Calculated properties

[PET-OMat-S (machine-learned potential)] Co-Ni-Cu compound CoNi2Cu2 (R3m), under an applied pressure of 10 GPa: volume = 10.6 Å³ per atom
[DFT (PBEsol)] GeHfO4 (P2_1/m), +1.5% [100] uniaxial strain (remark: doubtful: the cell may not be fully relaxed): lattice constant b = 3.892 Å, lattice constant c = 8.894 Å, density = 4.929 g/cm³, mean distance to the nearest neighbour = 1.830 Å, shortest distance from O to its first shell of neighbours = 1.736 Å, longest distance from O to its first shell of neighbours = 2.111 Å
[DFT (PBEsol)] tin silicide SnSi7 (R3), biaxially strained by -4.5% in the (11-20) plane: volume = 18.1 Å³ per atom
[DFT (PBEsol)] Au-Ag-Hg compound AuAgHg2 (Pmm2), biaxially strained by -2.25% in the (001) plane: longest distance from Ag to its first shell of neighbours = 3.117 Å, strain normal to the (001) plane = 3.849 %
[PBE+D3(BJ)] In4Se3S (P3m1), +2.4% biaxial strain in the (0001) plane, other dimensions held: mean distance to the nearest neighbour = 2.656 Å, shortest distance from Se to its first shell of neighbours = 2.676 Å, longest distance from Se to its first shell of neighbours = 2.679 Å
[DFT (PBEsol)] CaSrSn2O6 (P4/mmm): electron effective mass = 0.21 electron masses
[DFT (PBE)] yttrium aluminum nitride YAlN2 (R-3m) (remark: without LO-TO splitting): highest zone-center phonon = 609 cm⁻¹
[PBE0@PBE] AlGa5N6 (Amm2), at 1 GPa: calculated band gap = 3.22 eV
[DFT (PBEsol)] WMo2 (Fmmm), -2% uniaxial strain along [001]: lattice constant a = 3.153 Å, lattice constant b = 4.477 Å, lattice constant c = 13.07 Å, density = 13.53 g/cm³, mean distance to the nearest neighbour = 2.685 Å, shortest distance from W to its first shell of neighbours = 2.692 Å
[DFT-LDA] trizirconium tetranitride (I-43d): calculated band gap = 1.43 eV; vs expt.: Zr3N4 (cubic (c-Zr3N4), I-43d): band gap 1.6 eV
[HSE06@PBE] AlIn4BN6 (P3m1), under an applied pressure of 8 GPa: calculated band gap = 1.18 eV
[DFT (PBEsol)] cadmium gold phosphide CdAuP3 (C2/m), -3% biaxial strain parallel to (010), zero out-of-plane strain: density of states at the Fermi level = 0.230 states/eV per atom, energy relative to the unstrained cell = 18.66 meV/atom, mean in-plane stress, positive in tension = -5.306 GPa
[SevenNet-0 (machine-learned potential)] CdSnSi2O6 (C2/c): formation energy = -2.15 eV per atom
[HSEsol] V2S3Se, two-dimensional structure (remark: doubtful: this k-mesh is coarse for a metal): electron affinity = 5.52 eV
[DFT (PBEsol)] HfZr2N3 (P-3m1): density of states within about 0.2 eV of the Fermi level = 0.307 states/eV per atom
[DFT (PBEsol)] Na6CSe (P-6m2), at the lattice parameters of Na6CTe: density of states within about 0.2 eV of the Fermi level = 0.251 states/eV per atom